{"compound": "tetragonal Hf1 N2 Ti1", "space_group": "#123", "system": "Sc-for-Ti substitution (Sc_{Ti}), on 1 of 8 sublattice sites", "method": "DFT-PBEsol", "a [Å]": 3.102, "unit-cell edge length c [Å]": 4.377, "avg. dopant–NN distance (6 neighbors) [Å]": 2.221, "atomic volume change ΔΩ/Ω0 [%]": 0.818}
{"compound": "cubic Ca1 O4 Pd3", "space_group": "#223", "system": "N-for-O substitution (N_{O}), on 1 of 16 sublattice sites", "method": "DFT-PBEsol", "substitutional energy [eV]": 2.75}
{"compound": "w-BN", "space_group": "P63mc", "system": "(11-20) surface, 5.1 Å film", "method": "DFT-PBE", "EA [eV]": 2.63, "experimental value": "BN (cubic, F-43m): electron affinity -0.3 eV"}
{"compound": "monoclinic Mn5 Ni4 Pt3", "space_group": "#6", "method": "DFT-PBEsol", "remark": "not the ground state", "total magnetic moment per atom [μB/atom]": 1.54}